(11-20)-oriented rhombohedral BeHgS₂ surface (space group R3m), t_film = 7.5 Å / r2SCAN / E_vac − E_CBM: 4.16 eV
Mn2Fe3Ni5 (space group P2/m), neutral Mn vacancy, 30-atom cell, from the pure elements / PBEsol (remark: doubtful) / energy of formation: 1.11 eV
NiPtBi2O8 (space group P2/m), neutral Ni-on-Bi antisite, 24-atom cell / r2SCAN / mean radial displacement of the defect's first coordination shell (positive outward): -0.092 Å / largest displacement of a host atom: 0.161 Å
Sc2Ag2Ti2Se7S (space group Cm) / HSE06 (remark: doubtful: it includes the strain energy of another functional's geometry) / E_form: -1.29 eV per atom
Ba6Sr5Ca (space group C2/m) / EV93 / density of states within about 0.4 eV of the Fermi energy: 1.623 states/eV per atom
monoclinic Ga₃Al₅As₆Sb₂ (space group Cm), Te incorporated on the Sb sublattice (TeSb) (next to 3 Al and 1 Ga), sublattice concentration 1/6 / HSE06 (remark: doubtful) / calculated widest gap in the density of states around EF: 0.966 eV
tetragonal La₂Rh₃ZnSi₄ (space group P-4m2), Au incorporated on the Rh sublattice (AuRh) (5-fold site), sublattice concentration 1/12 / MS0 (remark: doubtful: it includes the strain energy of another functional's geometry) / substitution energy E_sub: 0.36 eV
(11-20)-oriented rhombohedral Ba₂Au₃ surface (space group R-3m), t_film = 11.9 Å / r2SCAN+SOC / surface formation energy: 0.63 J/m2